DFT results

When CrMn2Ni (P4/mmm, #123) is calculated with r²SCAN (remark: doubtful), the computed band gap is 0.0 eV.
When the (010) surface of Cs2NaVO4 (P21/m) (12.3 Å film) is calculated with r²SCAN, the γ_surf is 0.4 J m-2.